r2SCAN+rVV10 predicts that α-PbO2-type germanium dioxide has a calculated band gap of 2.88 eV. In experiments on GeO2 (rutile, P42/mnm), the band gap is 4.68 eV.

r2SCAN predicts that AlIrO$_{4}$ in P2$_{1}$/c has an elongation of the equilibrium morphology of 1.38, a Wulff shape flatness of 1.013, a fractional area of the dominant set of symmetry-equivalent faces on the Wulff polyhedron of 61 %, a mean surface energy of the equilibrium morphology of 1.59 J/m², an energy of formation of a 5 nm nanocrystal of -1.734 eV/atom and an equilibrium crystal shape (ECS) sphericity Ψ of 0.88.

r2SCAN predicts that NaCa8SmTi10Si10O50 in P1 has a density of 3.70 g/cc and a formation energy with respect to competing phases of 0 meV per atom.

r2SCAN predicts that the (001) surface of La4InTe3 in I4/mmm (remark: on the La2InTe side of (001), with the saddle 0.21 eV below the gas) has a r²SCAN barrier height E$_{b}$ for dissociative chemisorption of gaseous H$_{2}$O of 0.00 eV.

r2SCAN gives the (1 0 1) surface of SrLaAgS$_{3}$ in Pnma an E$_{surf}$ of 0.61 J/m².

r2SCAN predicts that La3Mg4Rh4 in Immm has a magnetic moment of 0.00 μ_B/atom.

r2SCAN gives the (1 0 0) surface of CaCu$_{9}$Si$_{2}$ in I4$_{1}$/amd an E$_{surf}$ of 1.47 J/m².

r2SCAN gives FeCoB2 in Pmc21 a volume per atom of 7.8 Å³ per atom.

r2SCAN gives Tb2FeCo2 in Cmce (remark: 4f levels left out) a calculated band gap of 0.00 eV.

r2SCAN gives Sr3Rh2Sn7 in Cmmm a magnetic moment of 0.00 μ_B/atom.

a search for surface states (r2SCAN) gives GaV$_{3}$O$_{9}$ in P2$_{1}$/m (remark: a learned potential puts a cut that couldn't be used 0.18 J/m² lower; the crystal distorts in a learned potential) a calculated energy depth to which empty surface states extend into the bandgap of 0.00 eV, a calculated extension of filled surface states into the gap from the valence band edge of 0.07 eV and a calculated part of the energy gap E$_{g}$ taken up by surface states of 0.07 eV.

r2SCAN predicts that the (010) surface of CaHf2N3 in Pnma has a WF of 1.84 eV.